Se-doped GaN (P63mc, 2.78% of N sites substituted, 1.2×10²¹ cm⁻³), without spin-orbit coupling, periodic arrangement of neutral dopant atoms, undoped bulk r2SCAN cell dimensions; TASK on r²SCAN geometries (remark: not checked against measurements); doping-induced valence band edge shift (aligned at the host cores): -0.010 eV; spectral weight P_Km(k) of the valence band edge state: 96 %; Se share of the VB edge: 3.8 %; CBM shift upon doping, with host-core alignment: -0.062 eV; fraction of spectral weight preserved at the conduction band edge: 96 %; Se-projected weight of the conduction-band edge: 0.7 %
an isolated pair of neutral I and Hg atoms, lowest electronic state found, positive if the Hg end is positive; scalar-relativistic r²SCAN; dipole moment at a separation of 0.4 Å: -2.72 D; dipole moment at a separation of 0.45 Å: -0.25 D; dipole moment at a separation of 0.5 Å: -0.38 D; dipole moment at a separation of 0.6 Å: -1.78 D; dipole moment at a separation of 0.7 Å: -1.46 D; dipole moment at a separation of 0.8 Å: 0.35 D
missing aluminum atom at the C15 Al2Ca(100) surface terminated by calcium, ideal bulk truncation, energetically most favorable termination; RPBE (remark: not checked against measurements; its lowest form is Ca vacancy plus Ca on Al's site; this ideal face wouldn't be stable in equilibrium); effective formation energy E_f,eff at T = 300 °C, referenced to the stoichiometric bulk: 0.31 eV
gaseous Sn(OH)(dmap), name: (1-dimethylamino-2-propoxo)(hydroxo)tin; r²SCAN-D4//ωB97X-D3(BJ) (remark: not checked against measurements); ionisation energy (vertical): 7.92 eV; first adiabatic ionization energy: 7.61 eV
an adlayer of acac on Al-terminated RuAl(100), 1.61 nm² cell, acac: acetylacetonate; optB88-vdW//rev-vdW-DF2 (remark: not checked against measurements; lies above a mixture of thinner and denser layers in rev-vdW-DF2); average formation energy ΔE_form per adsorbed species at 1.2 adsorbates/nm², with gaseous CH4, H2O and H2 as references: 2.54 eV; average formation energy ΔE_form per adsorbed species at 1.9 adsorbates/nm², with gaseous CH4, H2O and H2 as references: 2.50 eV; average formation energy ΔE_form per adsorbed species at 4.3 adsorbates/nm², with gaseous CH4, H2O and H2 as references: 3.24 eV
beta-trisilicon tetranitride, Ta_{i}, charge +3, spin 1, about S6 symmetry, nucleus: Ta with 6 N at 2.34 Å, part of the defect and with the most spin; HSE06 (remark: transition-metal guests' couplings missed their lab check; much of the isotropic part may be the PAW potential's error; the PAW potential made test molecules' isotropic parts too large; the orbital term is left out, and may be large; the isotropic part lacks core polarization; in a test radical the isotropic part was over 25% off the all-electron value); ¹⁸¹Ta isotropic hyperfine constant a: -435 MHz
amorphous SiO2 with 4.1 OH per nm², H2 adsorbed on a full inhibitor layer of ethanol (bound by EtOH + OH* → C2H5O* + H2O; 3.4 per nm²), 1.45 nm² cell; ωB97M-V//r²SCAN+rVV10 (remark: r2SCAN+rVV10 missed its lab check on layers' densities and losses; one patch of a glass that a learned potential made; the slab has a lower form); adsorption energy for molecular (undissociated) adsorption, negative if favorable: -0.12 eV
adsorbate-free Si(100) with buckled Si-Si dimers in a p(2×2) arrangement, O atom (bonded to C; 4.1 Å above the adsorbate-free surface's top heavy atom) of intact adsorbed W(CO)6, coverage 0.85 × 10¹⁴ cm⁻²; r²SCAN ΔSCF on r²SCAN+rVV10 geometries (remark: its lab check passed, but had no case like this; at best metastable, as a reacted form is lower; less sure, as electrons probably drifted into a level that the hole pulls down); O 1s BE (vs. E_vac of the adsorbate-free surface, one-point calibration to experiment): 538.82 eV
isolated neutral Ca–Nb diatomic system, lowest-lying state found, unrestricted orbitals; scalar-relativistic r²SCAN; ⟨S²⟩(R = 0.6 Å): 0.76; ⟨S²⟩(R = 0.7 Å): 0.76; ⟨S²⟩(R = 0.8 Å): 0.76; ⟨S²⟩(R = 0.9 Å): 0.75; ⟨S²⟩(R = 1 Å): 3.76; ⟨S²⟩(R = 1.1 Å): 3.76
a single Cu adatom on Ag(111); RPBE (remark: the same calculation in r2SCAN+rVV10 missed its lab check on metal adatoms); E_ad, free-atom reference (negative for exothermic adsorption): -1.947 eV
monolayer WS2 sandwiched between two MoS2 monolayers with the bottom-to-top stacking sequence AbA CaC AcA, stacking notation starts at the bottom, capitals mark anions, common in-plane lattice imposed on the layers; HSE06 on r²SCAN+rVV10 geometries (remark: not checked against measurements); CBM weight on layer 2 from the bottom: 0.00 %; CBM weight on layer 3 from the bottom: 100 %
InAl7N8 (Cm), Mg on In's site, an ordered alloy; r2SCAN; number of unpaired electrons (q = 0): 1; number of unpaired electrons (q = -1): 0.0
Se vacancy in free-standing puckered monolayer GeSe; r²SCAN+rVV10 (remark: such values missed their lab check); (1+/0) level relative to the valence band maximum: -0.09 eV; (1+/0) level's depth below the conduction band minimum: 1.70 eV; ε(+1/0) − E_vac: -5.08 eV; (0/1-) level relative to the valence band maximum: 1.09 eV; (0/1-) level's depth below the conduction band minimum: 0.52 eV; ε(0/-1) − E_vac: -3.90 eV
the transition state of the gas-phase protolysis TaCl5 + HI → TaCl4I + HCl, singlet path; ωB97X-D3(BJ); length of the Ta-Cl bond being cleaved: 2.53 Å; bond order (Mayer) of the Ta–Cl bond undergoing cleavage: 0.66; length of the H-I bond being cleaved: 1.82 Å; bond order (Mayer) of the H–I bond undergoing cleavage: 0.55; Ta-I distance (forming bond): 2.91 Å; Mayer's bond order for the nascent tantalum-iodine bond: 0.61
a-TiO2 with an OH site density of 4.1 sites/nm², reaction O-H* + MoO2Cl2 → O-MoO2Cl* + HCl, 1.46 nm² supercell, gas pressure 10 Pa; transition-state theory on optB88-vdW//r²SCAN+rVV10 (remark: r2SCAN+rVV10 missed its lab check on sticking probabilities; a higher saddle may lie on the way; one patch of a glass that a learned potential made); Arrhenius activation energy referenced to the adsorbed state at 250 °C: 0.36 eV; decadic logarithm of the rate coefficient in s⁻¹ for reaction out of the adsorbed state at 250 °C: 10.1; common logarithm of the rate coefficient for the reverse process (per second) at 250 °C: 10.3; log10 of the probability of reaction per gas-surface collision at 250 °C: 0.0
NH2 on N-terminated ε-TaN(10-11); r²SCAN+rVV10//rev-vdW-DF2 (remark: the same calculation in rev-vdW-DF2 missed its lab check); formation energy relative to NH3(g) and H2(g): -2.09 eV
monoclinic zirconium(IV) oxide (P21/c, monoclinic), S_{O}, O site with 3 Zr ligands, mean bond length 2.09 Å, net spin moment 0 μB when the charge is +6 and 1 μB when it is +5, metastable geometry at charge +6; HISS (remark: it has rearranged away from the named sites; one charge is never the lowest (negative U); an unsure charge correction; this method missed its lab check); (6+/5+) level relative to the valence band maximum: 2.76 eV; (6+/5+) level's depth below the conduction band minimum: 3.38 eV
SOCl2/a-HfO2 with 6.7 surface OH groups per nm², coverage 0.84 per nm², reacted: split into SO2Cl (with O from the surface, on Hf) and Cl (on Hf), 1 S-Cl bond opened; HSE06-D3//r²SCAN+rVV10 (remark: not checked against measurements; one small patch, and a learned potential made the glass; other products may be lower); energy change on reactive adsorption of the gas-phase molecule (negative if exothermic): -2.10 eV
N2H4 on an isolated monolayer of WSe2, non-dissociative adsorption, θ = 0.66 nm⁻²; rev-vdW-DF2//r²SCAN+rVV10 (remark: not checked against measurements); adsorbate binding energy E_b (more negative = stronger binding): -0.24 eV
SnO2:S (P42/mnm, 3.12% of the O sublattice, [S] = 1.7×10²¹ cm⁻³), periodic array of neutral dopants, at the undoped r2SCAN lattice, site symmetry m, no spin-orbit coupling; HSE06 on r²SCAN geometries (remark: not checked against measurements); calculated E_g (undoped host): 2.827 eV
vacancy-compensated Mg-doped Pca2₁ Hf0.5Zr0.5O2, Mg on 3.12% of cation sites and vacancies on 1.56% of O sites, coherently strained (001) film, 0% biaxial, disorder represented by one Zr16Hf15MgO63 quasirandom cell, single ferroelectric domain, 1-axis long, 3-axis parallel to the fluorite-referenced polarization; r2SCAN (remark: not checked against measurements); elastic stiffness C44: 85 GPa; elastic stiffness C55: 79 GPa; elastic stiffness C66: 118 GPa
As in place of one Co atom 0.1 Å below the Co/Si-terminated CoSi(100) surface; BEEF-vdW on rescaled rev-vdW-DF2 geometries (remark: the same calculation in rev-vdW-DF2 missed its lab check on pure metals; metastable, as the impurity lies lower away from the site); energy of segregation from the corresponding site 4.3 Å deep to this site (negative if favorable): -4.00 eV
bare amorphous InGaZnO4, N atom (bonded to 2 C and Sn, and to In of the surface) of intact adsorbed Sn(NMe2)4, coverage 0.86 per nm²; r²SCAN+rVV10 (remark: one small patch, and a learned potential made the glass); minimum bond distance r_min(N–C): 1.47 Å; length of the longest nitrogen–carbon bond: 1.48 Å; length of the N–Sn bond: 2.39 Å; adsorbate–surface N–In bond length: 2.20 Å; z − z(top heavy atom of the adsorbate-free surface): 0.7 Å
dissociation of adsorbed Al(C2H5)Cl2 into adsorbed Al(C2H5)Cl and Cl on the Al/Sc-terminated Al3Sc(111) surface; rev-vdW-DF2 (remark: this method missed its lab check); reaction barrier measured from the adsorbed reactant: 0.07 eV; TS energy vs. gas-phase reactant: -1.74 eV
(0001) surface of graphite, one impact of a neutral 66 eV Ar atom, incident along the normal, on a line that passes 0.70 Å from C at the top and 0.72 Å from C at the top, slab at 0 K, at the moment of the greatest force on the projectile; r²SCAN molecular dynamics (remark: one trajectory, not a mean); force on the incident particle: 46.4 eV/Å; distance from the impinging particle to its closest carbon neighbor: 1.34 Å; depth of the impinging particle referenced to the topmost atom of the host (positive downwards): -0.87 Å; projectile's kinetic energy: 31.87 eV
an extra O atom in amorphous Mo2C, in one cell, at the highest saddle of the easiest endless path, with nearby atoms Mo 1.94, Mo 1.94, Mo 2.01 Å away, without zero-point energy; PBEsol on rescaled r²SCAN geometries (remark: not checked against measurements; for H in metallic glasses such barriers are mostly above the measured ones; a learned potential made the glass); permeation activation energy E_P per atom relative to O2 gas in its triplet state: -0.15 eV; diffusion energy barrier: 2.58 eV
Ru(0001) with a quarter monolayer of atomic oxygen adsorbed at hcp hollows in a (2×2) arrangement, C atom (bonded to 3 H and Si; C-Si 1.89 Å) of intact adsorbed SiMe3(NEt2), coverage 0.99 × 10¹⁴ cm⁻²; r²SCAN ΔSCF on r²SCAN+rVV10 geometries (remark: not checked against measurements); core-level C 1s binding-energy shift (relative to C bonded to 3 H and Si in gaseous SiMe3(NEt2), after adding the adsorbate-free surface's work function): -0.85 eV; initial-state part of the C 1s shift (relative to C bonded to 3 H and Si in gaseous SiMe3(NEt2), after adding the adsorbate-free surface's work function): 1.61 eV; final-state (screening) part of the C 1s shift (relative to C bonded to 3 H and Si in gaseous SiMe3(NEt2), after adding the adsorbate-free surface's work function): -2.46 eV
Ni diffusion along the Σ5 (001) twist grain boundary in fcc Cu; PBEsol (remark: the same calculation in r2SCAN missed its lab check); Ni–V pair migration energy along [310] (Cu sites): 0.45 eV; Ni–V pair migration energy along [-130] (Cu sites): 0.46 eV
(30-31)[1-210] symmetric tilt grain boundary in AlB2-type TiB2; r2SCAN (remark: not checked against measurements); grain boundary energy: 2.889 J/m2; excess volume divided by interface area, δV: 0.11 Å
(O2)_i in a-InZnO (In:Zn = 1:3), at a site beside a void where it rests at charge 0 as a triplet O2 molecule, with O bonded to Zn at 2.23 Å, and O bonded to In at 2.48 Å; DD-PBE0 (remark: a learned potential made the glass; not checked against measurements, and a related check on crystals missed; one site in one model); effective correlation energy U: 1.05 eV
vacancy-containing HfO2, antipolar o-phase (Pbca), 6.25% of O lattice sites unoccupied without compensation, Hf32O60 cell at its equilibrium lattice parameters; r²SCAN+rVV10; Bader charge of Hf (average): 2.56 e; Bader charge of O (average): -1.37 e
one Al atom dissolved in the fluorosilicate dielectric (SiOF) with 7% F, q = +2, E_F = E_g/2 above the VBM, average of the lowest-energy sites of all cells; r2SCAN (remark: not checked against measurements; the glass is a bond-switching model); solution energy referenced to bulk Al: 3.18 eV; E_sol (ref. free Al atom): -0.40 eV